Computed values

crystal	system	method	remark	result
loss of one H atom from adsorbed CH₂C(O)O to the Ru(101̄1) surface, leaving CHC(O)O* and H*	-	optB88-vdW//rev-vdW-DF2	not checked against measurements	reaction energy relative to isolated adsorbed species, without coadsorbate interactions 0.10 eV
reaction SiH* → H* + Si* on Si-terminated C49-TiSi2(021) (axes a < c < b)	-	optB88-vdW//rev-vdW-DF2	not checked against measurements	reaction energy relative to isolated adsorbed species, without coadsorbate interactions -0.03 eV
amorphous HfO2 with 6.7 OH per nm², carrying the product of O-H* + RuCp2 → O-Ru(C5H5)* + CpH	reaction Ru(C5H5)* + H2 → RuH* + CpH, A = 1.19 nm² per cell	HSE06-D3(BJ)//r2SCAN+rVV10	not checked against measurements; a structure isn't fully relaxed; one patch of a glass that a learned potential made; the reference surface relaxed to a lower form	ΔE, separated reactants → separated products 3.49 eV
loss of one H atom from adsorbed CH₃CH(CH₃)OH to the Ir(111) surface, leaving CH₃C(CH₃)OH* and H*	-	optB88-vdW//rev-vdW-DF2	not checked against measurements	reaction energy relative to isolated adsorbed species, without coadsorbate interactions -0.10 eV
reaction Cu(iPr-amd)* + H* → Cu* + HiPr-amd* on Al-terminated θ-CuAl2(001)	HiPr-amd: N,N'-diisopropylacetamidine, iPr-amd: N,N'-diisopropylacetamidinate	rev-vdW-DF2	this method puts whole depositions too far uphill; the surface itself rearranges	reaction energy relative to isolated adsorbed species, without coadsorbate interactions 0.07 eV
clean molybdenum (110) surface	reaction HfCp(NMe2)3 → C11H22HfN3* + H* (by C-H scission; HfCp(NMe2)3 = (cyclopentadienyl)tris(dimethylamido)hafnium), A = 1.12 nm² per cell	rev-vdW-DF2//r2SCAN+rVV10	not checked against measurements	ΔE, separated reactants → adsorbed products -3.57 eV
a-SiO₂ (4.1 OH/nm²)	reaction C2F3O2* + H* → CF3COOH at a full inhibitor layer of CF3COOH (bound by CF3COOH + OH* → C2O2F3* + H2O; 3.4 per nm²), A = 1.45 nm² per cell	r2SCAN+rVV10	this method missed its lab check on layers' densities and losses; one patch of a glass that a learned potential made; the slab has a lower form	reaction energy to the separated products 1.47 eV
a-Al₂O₃ (7.2 OH/nm²)	reaction HfCp2Me2 → Hf(C5H5)2Me* + Me* (HfCp2Me2 = bis(cyclopentadienyl)dimethylhafnium), A = 1.11 nm² per cell	ωB97M-V//r2SCAN+rVV10	not checked against measurements; one patch of a glass that a learned potential made; other bonds change too; the slab has a lower form	annealed-surface reaction energy, separated reactants to adsorbed products -1.60 eV
clean tungsten (110) surface	reaction AlMe3 → C3H8Al* + H* (by C-H scission; AlMe3 = trimethylaluminium) at a full inhibitor layer of (dimethylamino)trimethylsilane (bound by SiMe3(NMe2) → SiC5H14N* + ½ H2; 2.0 per nm²), A = 1.48 nm² per cell	optB88-vdW//r2SCAN+rVV10	not checked against measurements; other bonds change too	ΔE, separated reactants → adsorbed products -1.97 eV
bond scission in SiI₂CH₃* yielding SiICH₃* + I* on hexagonal MoSi₂(101̄1) terminated by Si atoms	-	rev-vdW-DF2	not checked against measurements; the surface itself rearranges	reaction energy relative to isolated adsorbed species, without coadsorbate interactions -0.86 eV
formation of MoF₂* and F* from MoF₃* on the Mo/N-terminated β-Mo₂N(001) slab	-	RPBE//rev-vdW-DF2	this method puts whole depositions too far uphill	reaction energy relative to isolated adsorbed species, without coadsorbate interactions 0.00 eV
1,3-CHD_ads → cyclo[CH₂CHCHCHCHCH]_ads + H_ads on the (211) facet of Rh	chd: 1,3-cyclohexadiene	RPBE//rev-vdW-DF2	not checked against measurements	reaction energy relative to isolated adsorbed species, without coadsorbate interactions -0.09 eV